{"compound": "bare Ir(111) surface", "system": "surface Ir atom (bonded to H and 9 Ir, and to Si of the adsorbate; 0.2 Å above the adsorbate-free surface's top heavy atom; one of 2 alike) beside reacted SiH3 (split into SiH (on Ir) and 2 × H (on Ir)), adsorbed at an areal density of 0.98/nm²", "method": "r2SCAN ΔSCF on r2SCAN+rVV10 geometries", "remark": "its lab check passed, but had no case like this; other products may be lower", "core-level Ir 4f7/2 binding energy (from the Fermi level, calibrated to one measured line) [eV]": 60.76, "core-level Ir 4f7/2 binding-energy shift (relative to the substrate's own line) [eV]": -0.05, "initial-state part of the Ir 4f7/2 shift (relative to the substrate's own line) [eV]": -0.32, "final-state (screening) part of the Ir 4f7/2 shift (relative to the substrate's own line) [eV]": 0.27}